Al4CuRu (space group C2/m) / WC / D(E) averaged from about 0.2 eV below to about 0.2 eV above EF: 0.222 states/eV per atom
Zr4B3C (space group Pm-3m) / DFT (r2SCAN) / D(E) averaged from about 0.2 eV below to about 0.2 eV above EF: 0.471 states/eV per atom
Hf4TlGaN2 (space group P-6m2) / MS1 / D(E) averaged from about 0.2 eV below to about 0.2 eV above EF: 0.301 states/eV per atom
MgOSr3 (space group Pm-3m) / DFT (r2SCAN) / D(E) averaged from about 0.2 eV below to about 0.2 eV above EF: 0.705 states/eV per atom
ZrFe5B2 (space group Immm), no spin / HISS / D(E) averaged from about 0.2 eV below to about 0.2 eV above EF: 0.236 states/eV per atom
B2MoNb (space group Amm2) / DFT (r2SCAN) / D(E) averaged from about 0.2 eV below to about 0.2 eV above EF: 0.373 states/eV per atom / avg. Fermi velocity vF: 5.736 10⁵ m/s
La3N2Sn (space group I4/mmm), constrained to the La3SnO2 lattice / AM05 / D(E) averaged from about 0.2 eV below to about 0.2 eV above EF: 0.587 states/eV per atom
ordered Ta0.5Nb0.5Pd3 (space group P-6m2) / r²SCAN+rVV10 / D(E) averaged from about 0.2 eV below to about 0.2 eV above EF: 0.487 states/eV per atom